Computed values

## InGaZnO4 (R3m) with Mn on 11.1% of the In sites (1.4×10²¹ cm⁻³), crystal with Ga and Zn in separate layers, periodic array of neutral dopants, at the undoped r2SCAN lattice
DFT-r2SCAN results
remark: not checked against measurements
mean linear lattice strain if the cell were freed: -0.277 %
lattice strain along c if the cell were freed: -0.101 %
lattice strain perpendicular to c if the cell were freed: -0.365 %
linear lattice strain per dopant density: -2.03 Å³
calculated change in the band gap from the dopants' lattice strain alone: 0.028 eV

## the aqueous cleavage of the Si-Si bond of Si(SiH3)2F-SiH3 (a cluster model of silicon) by F⁻ with NH4⁺, 3 further explicit waters, etchant at 1 mol/L, its parts already together, associative path
PBE0-D3(BJ)/SMD//B3LYP-D4 results
remark: this method missed its lab check; no saddle was found, so a constrained structure stands in for it
Gibbs energy of the second transition state relative to the separated reactants (Si-Si breaks, 25 °C): 82.3 kJ/mol

## a-In–Ga–Zn–O with cation ratio In:Ga:Zn = 1:3:6, O atom (bonded to 1 In, 1 Ga and 1 Zn; 3.90 Å from the defect) at interstitial H (charge +1; as a hydroxyl; nearest metals Zn at 2.2 Å, Zn at 2.4 Å, Ga at 2.4 Å, In at 2.7 Å and Zn at 2.8 Å)
DFT-r2SCAN results
remark: not checked against measurements; a learned potential made the glass; without the cell's charged background, about 0.2 eV higher per unit of positive charge; with the core hole its sign may differ
initial-state O 1s binding-energy shift (relative to its element's mean in the defect-free film): -0.45 eV
initial-state O 1s binding-energy shift (relative to the same atom without the defect): 0.11 eV

## wurtzite ZnO with Be on 25% of the cation sites, (0001) film at -2% biaxial strain, one quasi-random Zn36Be12O48 cell, lowest unconstrained path found for polarization reversal in 48 formula units
DFT (LDA) results
remark: not checked against measurements
switching barrier: 57.1 meV per formula unit

## rearranged form of amorphous SiO2 with free OH, then modified (added HCl: 0.7 per nm²), recoil ejection of Cl from the surface, kick along the outward normal to the Cl atom, which has 1 Cl-Si bond to the surface and lies 0.33 Å below the highest atom, 1.45 nm² cell at 0 K
r²SCAN molecular dynamics results
remark: not checked against measurements; a learned potential made the glass
threshold recoil energy: 6.58 eV
ratio of the threshold recoil energy to the frozen-atom removal energy: 1.31

## fluorinated wurtzite ZnO(101̄0) with 11.9 F per nm², surface Zn atom (bonded to O and 2 F, and to 2 F of the adsorbate; 2.7 Å below the adsorbate-free surface's top heavy atom) beside reacted WF6 (split into F5W (on O and Zn) and F (on Zn)), adsorbed at a surface density of 0.75 × 10¹⁴ per cm²
r²SCAN+rVV10 results
remark: the surface is metastable, as it has a lower form; other products may be lower
bond length Zn-O: 1.94 Å
shortest bond length Zn-F: 1.96 Å
longest bond length Zn-F: 2.00 Å
shortest bond length Zn-F (to the adsorbate): 1.97 Å
longest bond length Zn-F (to the adsorbate): 2.11 Å

## macedonite (PbTiO₃), Er on the Pb site
DFT-r2SCAN results
unpaired electrons outside 4f shells (charge +1): 0.0
unpaired electrons outside 4f shells (charge 0): 1

## gaseous Ti(OMe)3(OSiMe3), name: trimethoxo(trimethylsiloxo)titanium
ωB97X-D3(BJ) results
shortest Ti-O distance (center to ligand): 1.791 Å
longest Ti-O distance (center to ligand): 1.807 Å
smallest O-Ti-O angle: 108 degrees
largest O-Ti-O angle: 111 degrees

## the aqueous equilibrium [Fe(C3H4N2)2(H2O)4]³⁺ + C3H4N2 ⇌ [Fe(C3H4N2)3(H2O)3]³⁺ + H2O, ligand, in any protonation state: imidazole
ωB97M-V/SMD//B3LYP-D4 with no outer waters results
remark: this method missed its lab check; the method's mean absolute error on like measurements is 9.3 log units
log10 of the binding constant at 25 °C: 5.3
standard Gibbs energy of reaction at 25 °C: -30.5 kJ/mol

## Sr,Ta-codoped polar orthorhombic ZrO₂ (Pca2₁) with 6.25% Sr and 12.5% Ta on the cation sites, at zero stress, single quasirandom Zr₂₆Ta₄Sr₂O₆₄ supercell without domain walls, tensor axes: 1 long axis, 3 along P (P = 0 in fluorite)
r²SCAN+rVV10 results
remark: not checked against measurements
elastic constant C44: 78 GPa
elastic constant C55: 72 GPa
elastic constant C66: 105 GPa

## CuBr surface with (110) orientation, vacancy left by removing a top Cu atom (originally bonded to 3 Br) and 1 Br, A = 1.78 nm² per surface cell
RPBE//r²SCAN+rVV10 results
remark: not checked against measurements; the whole slab distorted, so it may not be the real surface
change in energy once the other metal atoms can change sites: -0.15 eV

## dissociation of gaseous YCl₂(NiPr₂) into YCl₂ and NiPr₂
PBE0-D3(BJ)//ωB97X-D3(BJ) results
remark: not checked against measurements
bond dissociation energy at 0 K: 3.80 eV

## amorphous In-Ga-O with In:Ga = 1:5, O atom (bonded to 1 In and 2 Ga; to 2 Ga without the defect; 2.67 Å from the defect) at interstitial H (charge -1; as H on metal; nearest metals In at 1.7 Å, Ga at 2.3 Å, Ga at 2.7 Å, Ga at 2.9 Å and Ga at 3.0 Å)
LAK on r²SCAN geometries results
remark: such values missed their lab check; a learned potential made the glass; usually not the lowest form at this charge; includes a lasting rearrangement of the glass
quadrupole coupling C_Q of ¹⁷O: 4.94 MHz

## AlP (F-43m) with Si on 1.56% of the Al sites (3.8×10²⁰ cm⁻³), periodic array of neutral dopants, at the undoped r2SCAN lattice, no spin-orbit coupling
HSE06 on r²SCAN geometries results
remark: this method missed its lab check
optical effective mass (undoped host with as many electrons in rigid bands): 0.375 m_e
unscreened plasma energy (undoped host with as many electrons in rigid bands): 1.18 eV

## polar orthorhombic (Pca21) Hf₀.₅Zr₀.₅O₂ with Y on 12.5% of the cation sites and F on 6.25% of the anion sites, zero stress, single Hf₁₄Zr₁₄Y₄O₆₀F₄ SQS, homogeneous polarization switching via Pbcm, O ions crossing the cation planes
DFT-r2SCAN results
remark: not checked against measurements
switching barrier: 151.6 meV per formula unit
energy of the reversed state relative to the start, with the dopants left in place: 6.2 meV per formula unit
spontaneous polarization (half the charge switched along c): 65.1 μC/cm²

## HOCl + SiH(OH)(SiH₃)₂ reaction yielding HCl + SiH(OH)(SiH₃)(OSiH₃) in water, in pure water, 1 M undissociated molecules, continuum solvation only
DLPNO-CCSD(T)/CBS//B3LYP-D4 plus ωB97M-V/SMD solvation results
remark: checked against only a few measurements
Gibbs energy of reaction at 25 °C: -446.0 kJ/mol

## the reaction Ir(C2H4)2(Cp)* → Ir(C2H4)2* + (Cp)* on Ir(211) precovered with 5.5 H per nm², 1.82 nm² cell
harmonic transition-state theory on rev-vdW-DF2 results
remark: this method missed its lab check on clean surfaces' barriers; an adsorbate's ring lies on the surface, and has nearly left its metal; the barrier may be far too high, as the path may not begin at the reactant's lowest pose; may be too fast, as any rise to the separated fragments isn't counted
log10 of the forward rate constant in s⁻¹ (200 °C): -1.2
log10 of the forward rate constant in s⁻¹ (300 °C): 1.2
log10 of the forward rate constant in s⁻¹ (400 °C): 2.9

## amorphous In-Ga oxide (In:Ga = 1:2), defect-free
HSE06 on r²SCAN geometries results
remark: such values missed their lab check; a learned potential made the glass
mean size of the quadrupole coupling C_Q of ⁷¹Ga (highest of 8 quenched samples): 19.5 MHz
scatter (1σ) of the mean size of the quadrupole coupling C_Q of ⁷¹Ga (over 8 quenched samples): 0.8 MHz

## an O vacancy with added F near the interface of SiO2 on relaxed Si0.5Ge0.5(001), 0.0 Å into the amorphous SiO2 from interface 1
HISS results
remark: one site in one model; shallow levels aren't counted; its depth differs with its charge
stable charge with the Fermi level at the VBM of Si0.5Ge0.5: 1 e
stable charge with the Fermi level at the CBM of Si0.5Ge0.5: -1 e

## a bilayer of HfSSe (S-Hf-Se from the bottom) on ZrS2 in AbC AcB stacking, sites lettered from the bottom, anions in capitals, strained to a common lattice
HSE06 on r²SCAN+rVV10 geometries results
remark: not checked against measurements
calculated band gap: 1.26 eV

## 4H-SiC, Al-Al pair (Al_Si–Al_Si), ground-state configuration in each charge state
DFT-HSE06 results
remark: the spin is unsure; its two charges lie on unlike sites or axes; not checked against measurements
transition level above valence band (0/-1): 0.25 eV
pressure coefficient of the transition level's height above the valence band (0/-1): 1 meV/GPa
pressure coefficient of the transition level's depth below the conduction band (0/-1): 2 meV/GPa

## AlN(0001̄) covered with H, reaction AlCH3(g) → AlCH3* (adsorption of a growth species), one top atom in four left bare, the rest capped with H, 1.00 nm² cell
HSE06-D3(BJ)//r²SCAN+rVV10 results
remark: includes a rearrangement of the surface; its k-points omit Γ, so the gap may be too wide
calculated gap of the thin slab with its surface states (with the molecule adsorbed): 2.24 eV
highest occupied level of the slab (with the molecule adsorbed, relative to vacuum): -4.11 eV
lowest unoccupied level of the slab (with the molecule adsorbed, relative to vacuum): -1.87 eV

## Gd-substituted polar orthorhombic HfO₂ with Gd on 12.5% of cation sites and 3.12% of the O sites vacant to compensate it, biaxially strained (0%) (001) film, single Hf₂₈Gd₄O₆₂ SQS, coherent polarization reversal, O-crossing path through Pbcm (cation planes traversed)
r²SCAN+rVV10 results
remark: 4f levels left out
volume per cation site (at the transition state): 33.60 Å³
calculated band gap (at the transition state): 3.76 eV

## clean Rh(111), band of the symmetric Rh-N stretch of N bonded to two C and two Rh (mixed with the motion of the slab's own bonds; one mode per cell) at the reacting site before the step NMe2* + H* → HNMe2 (earlier: HNMe2 dissociates at a bond to H), A_cell = 1.0 nm²
rev-vdW-DF2 results
remark: such values missed their lab check in r2SCAN+rVV10
harmonic wavenumber: 309 cm-1

## the reaction HCHO* → HCO* + H* on Ru(0001) precovered with 1.9 chd per nm², 1.59 nm² cell, chd: 1,3-cyclohexadiene
rev-vdW-DF2 results
remark: this method missed its lab check on clean surfaces' barriers; any barrier to entering the layer is left out
energy of the transition state relative to the gas-phase reactant: -1.36 eV

## amorphous Ga-Zn-O with Ga:Zn = 1:5, O atom (bonded to 4 Zn; 3.88 Å from the defect) at an O vacancy (charge +2; the missing O was bonded to 4 Zn; nearest metals Zn at 2.3 Å, Zn at 2.4 Å, Zn at 2.6 Å, Zn at 3.3 Å and Zn at 3.4 Å)
DFT-r2SCAN results
remark: such values missed their lab check; a learned potential made the glass
quadrupole coupling C_Q of ¹⁷O: -3.00 MHz
field-gradient asymmetry η: 0.33

## amorphous Ga-Zn-O with Ga:Zn = 1:1, O atom (bonded to 2 Ga and 1 Zn; 3.18 Å from the defect) at an O vacancy holding one H (charge -1; as H on metal; the missing O was bonded to 1 Ga and 3 Zn; nearest metals Zn at 1.7 Å, Zn at 1.9 Å, Ga at 2.2 Å, Zn at 2.6 Å and Ga at 3.2 Å)
DFT-r2SCAN results
remark: not checked against measurements; a learned potential made the glass; metals trap two of the electrons; without the cell's charged background, about 0.2 eV higher per unit of positive charge; with the core hole its sign may differ
initial-state O 1s binding-energy shift (relative to its element's mean in the defect-free film): -0.12 eV
initial-state O 1s binding-energy shift (relative to the same atom without the defect): -0.36 eV

## Al(C₂H₅)₃ on Al-terminated Al₃Ta(110) with 5.0 I atoms per nm² preadsorbed, lateral cell area: 1.4 nm²
r²SCAN+rVV10//rev-vdW-DF2 results
remark: a rough estimate, and no saddle
energy to press the molecule through the layer, relative to the gas: 0.08 eV

## Ni(iPr-dad)2 adsorbed on Ni/Si-terminated NiSi(111) precovered with 7.8 Ni per nm², 1.54 nm² cell, iPr-dad: 1,4-diisopropyl-1,4-diazabutadiene
r²SCAN+rVV10//rev-vdW-DF2 results
remark: the same calculation in rev-vdW-DF2 missed its lab check on clean surfaces
adsorption energy (negative if bound): -3.43 eV

## water-solvated [Ca(C₂H₄NO₂)(OH)(H₂O)₅] complex, capped trigonal prismatic, singlet, ligand bound by 1 carboxyl O; ligand, in any protonation state: glycinate
B3LYP-D4/C-PCM with no outer waters results
highest harmonic wavenumber: 3852 cm-1

## cubic Y₂O₃ [#206], Si-vacancy pair (Si_Y–V_O), charge +2, C1 symmetry, local vibrational mode: the 2nd highest of 4
HSE06 at r²SCAN's lattice results
remark: its lab check passed, but had no case like this
harmonic wavenumber: 788 cm-1

## gaseous OsC8H7O2 in the saturated vapor over solid Os2(C5H4Me)2(CO)4, molecular crystal, space group P21/c, 2 formula units per primitive cell, hypothetical packing copied from the Ru analogue
r²SCAN+rVV10//rev-vdW-DF2 results
remark: the same calculation in rev-vdW-DF2 missed its lab check on differences between like compounds; melting and decomposition are ignored
mole fraction (at the temperature where the vapor pressure is 1 Torr): 5.4e-06